{"formula": "reaction Mo(CH2CHCH2)Cp(CO)2* + O* → Mo(CH2CHCH2)Cp(CO)* + CO2* on Mo(321)", "xc": "harmonic transition-state theory on r²SCAN+rVV10//rev-vdW-DF2", "remark": "the same calculation in rev-vdW-DF2 missed its lab check on barriers; the barrier may be far too high, as the path may not begin at the reactant's lowest pose; only an estimate, as no saddle converged", "common logarithm of the rate constant of the forward reaction in s⁻¹ per site, at 200 °C and unit coverages": -28.8, "common logarithm of the rate constant of the forward reaction in s⁻¹ per site, at 300 °C and unit coverages": -21.3, "common logarithm of the rate constant of the forward reaction in s⁻¹ per site, at 400 °C and unit coverages": -16.0, "log₁₀(k_−1/s⁻¹), reverse step, per site with θ = 1 for each reacting adsorbate, T = 300 °C": -18.7}
{"formula": "the reaction RuO3(OH)* → RuO3* + OH* on Ru(0001)", "xc": "harmonic transition-state theory on RPBE//rev-vdW-DF2", "200 °C forward rate constant, log10(k/s⁻¹)": 13.0, "300 °C forward rate constant, log10(k/s⁻¹)": 13.1, "400 °C forward rate constant, log10(k/s⁻¹)": 13.1, "log₁₀(k_−1/s⁻¹), reverse step, per site with θ = 1 for each reacting adsorbate, T = 300 °C": 6.3}
{"formula": "reaction of adsorbed HCOOH with adsorbed Cl to give adsorbed HCOO and adsorbed HCl on Rh(111) pre-covered with 6.0 Cl atoms per nm²", "case": "1.01 nm² surface supercell", "xc": "harmonic transition-state theory on rev-vdW-DF2", "remark": "this method missed its lab check on clean surfaces' barriers", "common logarithm of the rate constant of the forward reaction in s⁻¹ per site, at 200 °C and unit coverages": 4.3, "common logarithm of the rate constant of the forward reaction in s⁻¹ per site, at 300 °C and unit coverages": 5.8, "common logarithm of the rate constant of the forward reaction in s⁻¹ per site, at 400 °C and unit coverages": 6.8, "log₁₀(k_−1/s⁻¹), reverse step, per site with θ = 1 for each reacting adsorbate, T = 300 °C": 9.0}